Simulation summary

[HSE06 on r2SCAN geometries] Bi-doped 3C-SiC (F-43m) with 3.12% of the Si sites substituted (1.5×10²¹ cm⁻³), neutral dopants on a regular lattice, r2SCAN cell of the dopant-free crystal, SOC off (remark: not checked against measurements): host-core-aligned shift of the valence band maximum (VBM) with doping = -0.056 eV, spectral weight retained by the valence band edge = 96 %, Bi character of the VBM = 1.9 %, host-core-aligned shift of the conduction band minimum (CBM) with doping = -0.079 eV, band-unfolding weight of the CBM state = 97 %, CBM weight on Bi = 5.2 %
[CCSD(T)//ωB97X-D3(BJ)] reaction IrBr4(g) → IrBr3(g) + Br(g) (remark: not checked against measurements; a ground state's spin is unsure): bond strength (BDE, 0 K) = 1.75 eV
[harmonic transition-state theory on RPBE//rev-vdW-DF2] formation of 2 O* from O2* on the Si-terminated (112) facet of tetragonal MoSi2 initially covered by 7.3 O adatoms per nm², slab area 1.24 × 10⁻¹⁴ cm² per cell (remark: the layer has a lower arrangement that the search missed; the surface itself rearranges; counts from the reactant's rearranged layer; the top may be too high, as its layer is in a higher form than the reactant's; may include a further rebuilding of the surface; any barrier to entering the layer is left out): common logarithm of the reaction probability per surface collision from the gas phase at 300 °C, layer blocking not included = 0.0
[DFT-r2SCAN] TiC in Fm-3m, interstitial B, most stable site, B next to 4 C and 4 Ti: B vibrational energy ħω (lowest of three modes, frozen host lattice) = 85 meV, ħω_2 of B in the frozen host (ω1 ≤ ω2 ≤ ω3) = 85 meV, highest of the three localised-mode energies of boron (frozen host) = 85 meV
[r2SCAN+rVV10] rock-salt AlN doped with 27.1 at.% Sc (cation basis), fully relaxed, single Al35Sc13N48 SQS: average volume per cation = 18.26 Å3
[PBE0-D3(BJ)] gaseous [InCl2(OH)]2: coordination bond length In-Cl, central atom to ligand = 2.303 Å, coordination bond length In-O, central atom to ligand = 2.123 Å, partial charge on the central In from IAO population analysis = 1.14 e, q(In) of the central atom from Bader analysis = 1.78 e, M···M distance (M = central atom) = 3.287 Å
[r2SCAN+rVV10] α-cristobalite SiO2(101) with 4.9 F per nm², ligand transfer F* + BBr3 → Br* + BFBr2, which hands Br to a top Si atom (originally bonded to 3 O and 1 F), 1.63 nm² cell (remark: this method missed its lab check on barriers): forward activation barrier starting from the adsorbed reactant = 1.43 eV, ETS relative to the separated reactants = 1.05 eV, barrier for the reverse step, starting from the adsorbed products = 1.50 eV, overall barrier including desorption (largest rise from any state to a later one) = 1.43 eV
[r2SCAN+rVV10] free-standing (111) slab of polar orthorhombic (Pca21) ZrO2 with 4 cation layers, P ∥ c, 4 H2O(ads) per face and 1 H⁺ transferred (+ face → − face) per 46 Å² cell (remark: not checked against measurements): d_avg(OH–cation) for 2-fold coordination at the positive polar surface = 2.28 Å, ⟨q_Bader⟩ for OH coordinated by 2 cations on the positive polar face = -0.71 e, d_avg(OH–cation) for 3-fold coordination at the positive polar surface = 2.29 Å, ⟨q_Bader⟩ for OH coordinated by 3 cations on the positive polar face = -0.69 e, avg. H2O–cation bond length (H2O bound to 1 cation, positive polar face) = 2.36 Å, mean net charge from Bader analysis of H2O with 1 cation neighbour on the polarisation's positive face = 0.01 e
[r2SCAN with semicore states] a-InGaZnO4 (low density, 5.53 g/cc), Ga atom (bonded to 4 O at 1.82 to 1.93 Å), quenched sample no. 8, free of defects (remark: such values missed their lab check; a learned potential made the glass; the sign means little, as η is near 1): C_Q (e²qQ/h) of ⁷¹Ga = 24.5 MHz
[r2SCAN+rVV10] short-circuited Pd/BaTiO3/Pd heterostructure (tetragonal P4mm film, all layers (001)-oriented), 16 cation planes thick, ending in TiO2 below and BaO above, fcc Pd strained to fit the film, abrupt single-domain model, polarized toward the top interface (remark: the same calculation in HSE06 missed its lab check): n-type SBH (polarization away from the interface) = 0.56 eV, electron barrier Φe at the interface with positive bound polarization charge = 0.73 eV, φBp at the interface where P points from the electrode into the film = 1.67 eV, hole Schottky barrier height with polarization pointing toward the interface = 1.50 eV
[PBEsol ΔSCF on r2SCAN geometries] monoclinic HfO2(001) sandwiched between TaN(001) electrodes, O atom (bonded to 3 Hf at 1.96 to 2.22 Å; 3.6 Å into the monoclinic HfO2(001) from the electrode's outer plane) in a stack (remark: atoms' shifts narrowly missed their lab check; one small model of the interface; the stack has a lower, rebuilt form; the oxide's binding energies are probably too high): EB(O 1s) relative to EF, calibrated to one measured peak = 531.96 eV
[ωB97M-V//ωB97X-D3(BJ)] reaction PdOCl⁺(g) → PdCl⁺(g) + O(g) (remark: not checked against measurements; unsure, as CCSD(T) disagrees; spin-contaminated): D(0 K) = 1.39 eV
[scalar-relativistic r2SCAN] isolated system of one neutral antimony atom and one neutral tellurium atom, positive sign corresponds to δ+ on Te, lowest electronic state obtained: μ(R = 0.35 Å) = 0.10 D, μ(R = 0.4 Å) = 2.31 D, μ(R = 0.45 Å) = 0.35 D, μ(R = 0.5 Å) = 0.28 D, μ(R = 0.6 Å) = -0.04 D, μ(R = 0.7 Å) = 0.21 D
[PBEsol on r2SCAN geometries] an extra Ir atom in amorphous Cu50Zr50, relaxed from the largest voids, mean over sites (remark: not checked against measurements; a learned potential made the glass): solution energy relative to bulk Ir = -1.13 eV
[LC-ωPBE-D3(BJ)/SMD//B3LYP-D4] aqueous cleavage of the Hf-O bond of Hf(OH)3-OY(OH)2(H2O) (a cluster model of doped or mixed HfO2) by acid hydrolysis with H3O⁺, microsolvated by 3 additional H2O, c(etchant) = 1 mol/L, bond hydrolysis (remark: this method missed its lab check; a structure keeps a stray imaginary mode; includes the metal's uptake of water; the metal may hold too few waters; forms with a further bridge, which can be much lower, were left out): ΔGPC relative to isolated reactants (T = 25 °C) = -125.8 kJ/mol
[DFT-r2SCAN] H_i in a-In-Ga-Zn-O (In:Ga:Zn = 4:1:1), 174-atom cell, configuration 1 (remark: a learned potential made the glass; not checked against measurements; the RPA puts such levels lower in energy; the trap may ionise in a larger cell): EC − ε(+1/-1) with each charge state at its lowest-energy site = -1.09 eV
[DFT-PBEsol] Ta(110) with Co in a quarter of its top layer (remark: the added element's arrangement is assumed): work function φ = 4.5 eV
[transition-state theory on rev-vdW-DF2//r2SCAN+rVV10] bare Cu(111) slab, reaction Ta(NMe2)5 → Ta(NMe2)4* + NMe2* (Ta(NMe2)5 = pentakis(dimethylamido)tantalum) at a full inhibitor layer of butanethiol (bound by BuSH → C4H9S* + ½ H2; 6.1 per nm²), 1.48 nm² slab cell, gas phase at 10 Pa (remark: not checked against measurements; a higher saddle may lie on the way; a product has no bond to the surface, and might desorb; a surface atom is drawn up, over an unknown barrier; from a constrained structure, not a true saddle; the product can fall back, so it assumes a further step that takes 1 s; with estimated vibrations): log₁₀ of the net reaction rate per surface site (s⁻¹) at 150 °C, side reactions ignored = -40.8, log₁₀ of the net reaction rate per surface site (s⁻¹) at 250 °C, side reactions ignored = -35.9, log₁₀ of the net reaction rate per surface site (s⁻¹) at 350 °C, side reactions ignored = -32.5
[r2SCAN on r2SCAN+rVV10 geometries] clean (110) surface of GaAs, surface As atom (bonded to H and 3 Ga; 0.4 Å below the adsorbate-free surface's top heavy atom) beside reacted HBr (split into Br (on Ga) and H (on As)), surface concentration Γ = 0.74 nm⁻² (remark: other products may be lower): As Bader charge (ground state) = -0.32 e, Q_Bader of As (final state, incl. core-hole charge) = -0.42 e
[CCSD(T)//ωB97X-D3(BJ)] reaction CFBr2I(g) + e⁻ → CFBrI⁻(g) + Br(g) (remark: not checked against measurements): thermodynamic threshold energy at 0 K = 0.01 eV
[r2SCAN+rVV10//rev-vdW-DF2] CH3CH2CH3/Mo(111) (remark: the same calculation in rev-vdW-DF2 missed its lab check on binding energies): harmonic Gibbs free energy of adsorption at 10 Pa and 200 °C = 0.58 eV, harmonic Gibbs free energy of adsorption at 10 Pa and 300 °C = 0.80 eV, harmonic Gibbs free energy of adsorption at 10 Pa and 400 °C = 1.02 eV
[r2SCAN+rVV10//rev-vdW-DF2] CrB-type AlHf (remark: not checked against measurements): harmonic-level free energy change on formation from the elements at 200 °C = -0.434 eV atom⁻¹, harmonic-level free energy change on formation from the elements at 300 °C = -0.429 eV atom⁻¹, harmonic-level free energy change on formation from the elements at 400 °C = -0.425 eV atom⁻¹
[harmonic transition-state theory on optB88-vdW//rev-vdW-DF2] the reaction WO2F2* → WOF2* + O* on W(110) (remark: the same calculation in rev-vdW-DF2 missed its lab check on barriers): log10 kf(200 °C) in s⁻¹ = 10.1, log10 kf(300 °C) in s⁻¹ = 10.6, log10 kf(400 °C) in s⁻¹ = 10.9, log10 of the reverse rate constant in s⁻¹ at 300 °C, per site at unit coverages = 5.6, log10 γ at 300 °C, γ = reaction probability per gas-surface collision = 0.0
[r2SCAN + T-matrix and Boltzmann transport] diamond cubic Si, Se_Si, 1 × 10²⁰ cm⁻³ defects in the +1 charge state, 1 unpaired electron each, excluding scattering by free carriers (remark: this method missed its lab check on dopants that give free carriers; leaves out scattering by the defect's spin or reorientation): mean phonon-defect scattering rate τ⁻¹ at 1 THz from the force-constant perturbation VK alone = 0.23 ns⁻¹, mean phonon-defect scattering rate τ⁻¹ at 1.5 THz from the force-constant perturbation VK alone = 1.4 ns⁻¹, mean phonon-defect scattering rate τ⁻¹ at 2 THz from the force-constant perturbation VK alone = 5.5 ns⁻¹, mean phonon-defect scattering rate τ⁻¹ at 3 THz from the force-constant perturbation VK alone = 82 ns⁻¹, mean phonon-defect scattering rate τ⁻¹ at 4 THz from the force-constant perturbation VK alone = 110 ns⁻¹, mean phonon-defect scattering rate τ⁻¹ at 6 THz from the force-constant perturbation VK alone = 64 ns⁻¹
[ωB97M-V//PBE0-D3(BJ)] gas-phase reaction BF(OH)2 → B(OH)2 + F (remark: not checked against measurements): bond-breaking enthalpy at 298 K = 705.2 kJ/mol, reaction free energy at 298 K and 1 bar = 665 kJ/mol, reaction free energy at 500 K and 1 bar = 636 kJ/mol, reaction free energy at 700 K and 1 bar = 608 kJ/mol
[transition-state theory on ωB97M-V//r2SCAN+rVV10] Ge(100) (2×1) reconstructed surface with every dimer atom capped by one H, PH3 adsorbed, 1.28 nm² slab cell, gas phase at 10 Pa (remark: not checked against measurements): log10(equilibrium coverage) of the molecularly adsorbed species at 250 °C, as a fraction of sites and with reactions neglected = -7.8
[ωB97M-V//r2SCAN+rVV10] amorphous TiO2 with 4.1 OH per nm², reaction O-H* + MoO2Cl2 → O-MoO2Cl* + HCl at a full inhibitor layer of butylphosphonic acid (bound by BuPO3H2 + OH* → PC4H10O3* + H2O; 3.4 per nm²), 1.46 nm² cell (remark: not checked against measurements; a higher saddle may lie on the way; an unconfirmed saddle; one patch of a glass that a learned potential made): apparent activation energy relative to the separated reactants = 2.17 eV, ETS − EIS, with the adsorbed state as initial state (IS) = 2.96 eV, shift of the transition-state energy by the inhibitor, inhibited less uninhibited surface, each at its best site = 2.95 eV
[B3LYP-D4/C-PCM] sixth transition state in the aqueous cleavage of the Si-N bond of Si(NH2)3-NHSi(CH3)3 (a cluster model of SiCN) by water (helped by H3PO4), 3 further explicit waters, etchant at 1 mol/L, associative path; at this point: H transfer: r(Si–N_leaving) = 1.849 Å, unsigned wavenumber of the imaginary mode = 257 cm-1
[DFT-r2SCAN] Ba-substituted polar orthorhombic ZrO2 with Ba on 3.12% of cation sites and 1.56% of the O sites vacant to compensate it, (111) layer biaxially strained by -1%, one Zr31BaO63 quasirandom cell, no configurational averaging (remark: not checked against measurements): direction-averaged clamped-strain static permittivity = 25.4, clamped out-of-plane dielectric constant of the film (static) = 26.4, mean high-frequency relative permittivity = 5.01, static dielectric constant along the long a axis at fixed strain = 21.9, clamped static relative permittivity along b = 26.3, static dielectric constant along the polar c axis at fixed strain = 27.9
[r2SCAN + T-matrix and Boltzmann transport] 4H-SiC in P63mc, Al on Si's site, 4H polytype, hexagonal (h) Si site, charge -1, no free-carrier scattering, 1e20 defects/cm³, 300 K, relaxation-time approximation (remark: this method missed its lab check on dopants that give free carriers; the defect's scattering is probably a little low): 50% accumulation frequency of the lattice thermal conductivity = 4.5 THz, MFP below which phonons contribute 50% of the lattice thermal conductivity = 930 nm
[r2SCAN+rVV10] Cu2O(100) with 5.6 bridging OH/nm² (model of native copper oxide), ethanol adsorbed, 1.43 nm² of surface per supercell: shortest distance from the molecule's O to the surface's H = 1.78 Å, shortest distance from the molecule's H to the surface's O = 1.92 Å, net molecular charge in the adsorbed state (Bader partitioning) = -0.01 e
[HSE06 on r2SCAN geometries] amorphous In-Ga-Zn oxide (In:Ga:Zn = 10:1:1), O atom (bonded to 3 In; 3.19 Å from the defect) at interstitial H (charge -1; as a hydroxyl; nearest metals Zn at 2.5 Å, In at 2.6 Å, In at 2.7 Å, In at 3.4 Å and In at 3.6 Å) (remark: such values missed their lab check; a learned potential made the glass; it may ionize in a larger cell; metals trap two of the electrons, and in HSE06 such forms are almost never as stable as charge +1; includes a lasting rearrangement of the glass): ¹⁷O NMR quadrupolar coupling parameter C_Q = 5.00 MHz